At the DFT (r2SCAN) level, SnHf3O8 (I212121) shows an E_f of -3.37 eV/atom.